First-principles data

Task: estimate the PBEsol on rescaled r2SCAN geometries result for a S interstitial defect (S<sub>i</sub>) in Mo (Im-3m, No. 229) (P_S<sub>2</sub> = 1 bar, solid solution only, compounds not considered) (remark: not checked against measurements).
Answer: log10 of the sulfur solubility (atoms per host atom) at 100 °C -44.6, log10 of the sulfur solubility (atoms per host atom) at 400 °C -26.9 and log10 of the sulfur solubility (atoms per host atom) at 800 °C -18.6

Q: What does r2SCAN meta-GGA give for S trapped at a vacancy in Pd (Fm-3m) (vacancies in equilibrium, under 1 bar each of H2S and H2, if no compound forms) (remark: not checked against measurements; run without spin, though r2SCAN would give the crystal moments)?
A: The log10 of the sulfur solubility (atoms per host atom) at 100 °C is -3.9, the log10 of the sulfur solubility (atoms per host atom) at 400 °C is -2.7 and the log10 of the sulfur solubility (atoms per host atom) at 800 °C is -2.0.